Calculated properties

Formula & Space group & System & Functional & Remark & Result \\
\hline
KLuRuH6 & F-43m & - & PET-OMAD-S (machine-learned potential) & - & single-crystal elastic constant C11 106.6 GPa; single-crystal elastic constant C12 38.63 GPa; single-crystal elastic constant C44 -31.92 GPa \\
Zr$_2$Ti$_3$VC$_6$ (zirconium titanium vanadium carbide) & P4/mmm & - & PET-MAD-S 1.6 (machine-learned potential) & - & single-crystal elastic constant C44 147.2 GPa; VRH Poisson's ratio 0.207; polycrystalline P-wave velocity 8.926 km/s; polycrystalline transverse sound velocity 5.424 km/s; elastic Debye temperature θ$_D$ 799.7 K \\
ordered Ta$_{0.5}$Nb$_{0.5}$C & I4$_1$/amd & - & PET-OMat-S (machine-learned potential) & - & bulk elastic modulus 302 GPa \\
SrGeO2 & Pmmn & - & MACE-MPA-0 (machine-learned potential) & doubtful: it relaxed to a cell whose proportions differ from the given one's by over 8% & V/N 21 A^3/atom \\
In$_3$Ga$_2$As$_4$Sb & R3m & ε$_{biax}$ = +1% in the (0001) plane & r2SCAN & - & frequency of the lowest Γ-point optical mode (negative values denote imaginary frequencies) 30.12 1/cm \\
BeZn$_3$S$_4$ (beryllium zinc sulfide) & P-4m2 & - & PBEsol & - & total (electronic + ionic) dielectric constant 9 \\
ordered Ga$_{0.5}$Al$_{0.5}$N & Pmmn & applied [010]–[001] shear of +3% & OFR2 & - & E$_{strained}$ − E$_{unstrained}$ 6.461 meV atom⁻¹; stress in shear 7.777 GPa \\
PtCu$_2$Al$_2$ intermetallic & P3m1 & - & r2SCAN & - & unit-cell parameter a 4.066 Å; lattice parameter c 5.120 Å; crystallographic density D$_x$ 8.521 g/cm3; mean distance to the closest neighbouring atom 2.468 Å \\
CdN$_6$ (cadmium nitride) & C2 & uniaxial strain ε = +1.2% along [100] & vdW-DF-cx & - & computed minimum direct band gap 2.374 eV \\
Ba$_2$Cu$_3$O$_5$ (barium copper oxide) & Cmmm & - & SevenNet-0 (machine-learned potential) & - & bulk elastic modulus 92 GPa \\
Ti$_2$Se (titanium selenide) & P6$_3$/mmc & ε$_{biax}$ = -1.2% in the (0001) plane & OFR2 & - & DOS within ~0.2 eV of E$_F$ 0.593 states/eV per atom; E$_{strained}$ − E$_{unstrained}$ 3.543 meV atom⁻¹; ⟨σ$_∥$⟩ (tension positive) -2.560 GPa \\
CoNi$_2$ intermetallic & I4/mmm & ε$_{biax}$ = +1% in the (001) plane & r²SCAN+SOC & - & magnetic moment per atom 1.1 μB per atom \\